Computed values

Calculations on ZnMgLi2N2 [R3m, rhombohedral] with r²SCAN yield an E_f of -0.64 eV atom⁻¹.
Calculations on Nb3Mn [P4/nmm] with HSE06 (remark: not the ground state) yield a magnetization M of 0.85 μB/atom.
With HLE17, we obtain for FeNi5 [P-62m] a computed band-gap energy of 0.00 eV.
Calculations on MoCl3 [Pm-3m, cubic] with MS-PBEl yield a DOS within ~0.2 eV of EF of 1.186 states/eV per atom and an average band velocity magnitude at EF of 3.471 10⁵ m/s.
Calculations on Pt7Ir2 [P-31m, trigonal] with MS-PBEl (remark: doubtful: it includes the strain energy of another functional's geometry) yield an E_f of 0.05 eV atom⁻¹.
Calculations on CeCoNiAs2 [P4/nmm] (-2.4% uniaxial strain along [110]) with r²SCAN yield a DOS within ~0.2 eV of EF of 0.656 states/eV per atom, a strain energy of 4.217 meV/atom and a longitudinal stress in uniaxial tension (+) or compression (−) of -3.450 GPa.
With GFN1-xTB (tight binding), we obtain for WMoNbSSe5 [Cm, monoclinic] (+2.4% biaxial strain in the (001) plane) (remark: doubtful: the average over energy may be far from the value at the Fermi level itself, and can even change the other way) a DOS within ~0.2 eV of EF of 0.659 states/eV per atom.
With PBE0, we obtain for In2CdCu2Se5 [Cm, monoclinic] (+0.8% biaxial strain in the (001) plane) a computed Eg^dir of 1.238 eV.